When the hexagonal Ta2Fe3Co(10-10) surface (P63/mmc, hexagonal) (8.1 Å thick layer) is calculated with DFT (PBEsol), the E_vac − EF is 4.36 eV.
We ran optB88-vdW on the hexagonal MgScAu2Si2(11-20) surface (P-6m2, hexagonal) (8.4 Å thick layer) and found that its E_vac − EF is 4.55 eV.
We ran DFT (PBEsol) on the tetragonal HfPd5Cu2(100) surface (I4/mmm, tetragonal) (4.0 Å thick layer) and found that its E_vac − EF is 4.87 eV.
When the (10-10) surface of CaAs (P-62m) (4.5 Å film) is calculated with BEEF-vdW, the E_vac − EF is 3.14 eV.
When the monoclinic In3Ga2Sn2(110) surface (C2/m, monoclinic) (9.1 Å thick layer) is calculated with vdW-DF-C09, the E_vac − EF is 3.82 eV.
When the (10-10) surface of Sc2InN (P63/mmc) (8.4 Å film) is calculated with DFT (LDA), the E_vac − EF is 3.07 eV.
When the tetragonal NbAu(110) surface (P4/mmm, tetragonal) (6.0 Å thick layer) is calculated with DFT (r2SCAN), the E_vac − EF is 4.22 eV.
We ran DFT (r2SCAN) on a (100) surface slab of Ti3Ru4Al (t_film ≈ 9 Å, surface ∥ parent {110}_cubic) and found that its E_vac − EF is 4.60 eV.
We ran BEEF-vdW on the tetragonal Si4C(110) surface (I41/amd, tetragonal) (9.9 Å thick layer) and found that its E_vac − EF is 4.71 eV.
We ran DFT (LDA) on a 2D form of rhombohedral Sc2PTe2 (R-3m, rhombohedral) (2 monolayers) (remark: doubtful) and found that its E_vac − EF is 5.68 eV.
When the cubic VIrCuGa(110) surface (F-43m, cubic) (6.3 Å thick layer) is calculated with DFT (r2SCAN) (remark: doubtful: the cells may be in different spin or electronic states, so their differences needn't come from the stated change), the E_vac − EF is 4.78 eV.
We ran DFT (r2SCAN) on the orthorhombic CaLaNiCu(010) surface (Amm2, orthorhombic) (7.9 Å thick layer) and found that its E_vac − EF is 3.05 eV.
When the tetragonal RuNi4Al5(110) surface (P4/mmm, tetragonal) (6.2 Å thick layer) is calculated with r2SCAN+rVV10, the E_vac − EF is 4.86 eV.
We ran DFT (PBEsol) on the orthorhombic SrPd2Bi(100) surface (Pna21, orthorhombic) (11.6 Å thick layer) and found that its E_vac − EF is 2.87 eV.
We ran DFT (PBEsol) on a (100) surface slab of IrB (iridium monoboride) (~8 Å thick, outermost Ir replaced by Pt) and found that its E_vac − EF is 5.19 eV.
We ran BEEF-vdW on a (100) surface slab of TiCoPtGa (~10 Å thick, outermost Ga replaced by In) and found that its E_vac − EF is 4.40 eV.
When the (010) surface of Pd4BiAs3 (Imm2) (12.0 Å film) is calculated with DFT (r2SCAN), the E_vac − EF is 5.09 eV.
We ran r2SCAN+D3(BJ) on a 2D form of Ti2CF2 MXene (1-layer-thick film) and found that its E_vac − EF is 4.62 eV.
We ran TM on the orthorhombic TiW2NbO8(010) surface (Imm2, orthorhombic) (3.4 Å thick layer) and found that its E_vac − EF is 5.13 eV.
When a (010) surface slab of Y3Si (~14 Å thick, outermost Y replaced by La) is calculated with BEEF-vdW, the E_vac − EF is 2.79 eV.
We ran DFT (PBEsol) on the rhombohedral TaNiSi(11-20) surface (R-3m, rhombohedral) (3.9 Å thick layer) and found that its E_vac − EF is 4.46 eV.
We ran DFT (r2SCAN) on the monoclinic Ni7Zn3(010) surface (C2/m, monoclinic) (5.4 Å thick layer) (remark: doubtful) and found that its E_vac − EF is 4.80 eV.
We ran DFT (r2SCAN) on the rhombohedral AgCu6(11-20) surface (R-3, rhombohedral) (6.8 Å thick layer) and found that its E_vac − EF is 4.37 eV.
We ran TM on a 2D form of trigonal HfZrTaS6 (P312, trigonal) (2 monolayers) and found that its E_vac − EF is 5.25 eV.